DFT results

At the SevenNet-0+D3(BJ) (machine-learned potential) level, V_Se^{0} (site 2 of 4) in a sheet of Ga3InSe4 (32-atom cell, μ_i = μ_i(pure element)) shows a formation energy of 2.1 eV.
According to GGA-PBEsol, V_O^{0} in Ga2OSc6 (Fm-3m) (36-atom cell, μ_i = μ_i(pure element)) has a formation energy of 6.4 eV.
According to GGA-PBEsol, V_In^{0} (next to 2 As and 2 P) in AsIn4NP2 (Pmm2) (32-atom cell, μ_i = μ_i(pure element)) has a formation energy of 3.1 eV.
According to PET-MAD-S 1.6 (machine-learned potential), F_i^{0} in AgF (P63/mmc) (supercell size: 36 atoms, chemical potential limit: F-rich) has a formation energy of -1.4 eV.
At the MACE-MPA-0 (machine-learned potential) level, V_Si^{0} in GeMoSi (P4/nmm) (24-atom cell, μ_i = μ_i(pure element)) shows a formation energy of 1.8 eV.
At the GGA-PBEsol level, Te_Hg^{0} in Hg2NiO6Te (R-3) (40-atom cell, μ_i = μ_i(pure element)) (remark: not the ground state) shows a formation energy of -0.5 eV.
According to r²SCAN+rVV10, V_Ni^{0} (next to 4 Ge and 8 Ni) in GeNi6Ti (P4/mmm) (32-atom cell, μ_i = μ_i(pure element)) has a formation energy of 1.2 eV.
At the PET-OMat-S+D3(BJ) (machine-learned potential) level, V_In^{0} in Br2CsIn (C2/c) (32-atom cell, μ_i = μ_i(pure element)) shows a formation energy of 0.5 eV.
According to GGA-PBEsol, V_Ag^{0} in AgCu9 (Pmmm) (supercell size: 40 atoms, chemical potential limit: Cu-rich) has a formation energy of 1.2 eV.
At the MACE-MPA-0 (machine-learned potential) level, Si_Ge^{0} in GeNiPt5Si2 (C2) (36-atom cell, μ_i = μ_i(pure element)) shows a formation energy of -0.9 eV.
According to r²SCAN, Co_Cu^{0} (next to 10 Co and 2 Cu) in Co5Cu2Ni (Pmm2) (32-atom cell, μ_i = μ_i(pure element)) has a formation energy of -0.4 eV.
According to vdW-DF-cx, Te_Se^{0} (site 4 of 4) in Mg2Se4TeZn3 (R3m) (40-atom cell, μ_i = μ_i(pure element)) (remark: doubtful: it includes the strain energy of another functional's geometry) has a formation energy of 1.2 eV.
At the r²SCAN+rVV10 level, a neutral Y vacancy (site 2 of 3) in Y6ScGaN8 (R-3m) (48-atom cell, from the pure elements) shows a formation energy of 9.7 eV.
At the r²SCAN+D3(BJ)-ATM level, a neutral I vacancy (site 1 of 2) in BaSrTl2I6 (R3) (30-atom cell, from the pure elements) (remark: doubtful: it includes the strain energy of another functional's geometry) shows a formation energy of 3.8 eV.
At the PET-OMat-S (machine-learned potential) level, a neutral W vacancy (site 1 of 2) in W3Cr2N5 (P-6m2) (40-atom cell, from the pure elements) shows a formation energy of -0.5 eV.
According to OFR2, a neutral Ti-on-In antisite (site 1 of 2) in CaIn2TiO6 (R3) (40-atom cell, from the pure elements) (remark: doubtful: it includes the strain energy of another functional's geometry) has a formation energy of -3.4 eV.
According to GGA-PBEsol, a neutral S-on-Se antisite in Pb4S2SeTe (R-3m) (32-atom cell, from the pure elements) has a formation energy of 0.0 eV.
According to GGA-PBEsol, V_Hf^{0} in Ca2HfIr3 (P63/mmc) (36-atom cell, μ_i = μ_i(pure element)) has a formation energy of 3.6 eV.
At the optB88-vdW level, V_Mg^{0} (site 1 of 2) in CMgO3 (P321) (45-atom cell, μ_i = μ_i(pure element)) (remark: doubtful: it includes the strain energy of another functional's geometry) shows a formation energy of 9.5 eV.
According to r²SCAN, Ge_Se^{0} in Cu2GeSeTe2 (Cmc21) (36-atom cell, μ_i = μ_i(pure element)) has a formation energy of 0.9 eV.
At the PET-OMat-S (machine-learned potential) level, a neutral Ag-on-Au antisite in Au2AgAl (P4/mmm) (32-atom cell, from the pure elements) shows a formation energy of 0.3 eV.
According to optB88-vdW, V_S^{0} (site 2 of 3) in Cd4MgS5 (I-4m2) (30-atom cell, μ_i = μ_i(pure element)) (remark: doubtful: it includes the strain energy of another functional's geometry) has a formation energy of 2.3 eV.
According to HSE, a neutral H interstitial in MgTa3B8 (P6/mmm) (48-atom cell, from the pure elements) (remark: doubtful: it includes the strain energy of another functional's geometry) has a formation energy of 1.0 eV.
According to HSE, P_i^{0} in CuGe2P3 (Imm2) (30-atom cell, μ_i = μ_i(pure element)) (remark: doubtful: it includes the strain energy of another functional's geometry) has a formation energy of 3.3 eV.